First-principles data

Mg2Hg2ZnS5 [R3m] by PBEsol → Debye temperature from elastic constants 227.8 K
Cs2CaZn2Se3S [Cm] by PBEsol → Debye temperature from elastic constants 211.4 K
BiSbIn2S6 [Pm] by PET-OMat-S (machine-learned potential) → Debye temperature from elastic constants 215.3 K
RuAl5 [P2/m] by PBEsol → Debye temperature from elastic constants 503.5 K